Task: estimate the HISS result for ScCu2Zn [Fm-3m] (on the lattice of ScAu2Zn).
Answer: near-Fermi-level density of states (DOS, window half-width ≈ 0.2 eV) 0.512 states/eV per atom and average Fermi velocity 6.363 10⁵ m/s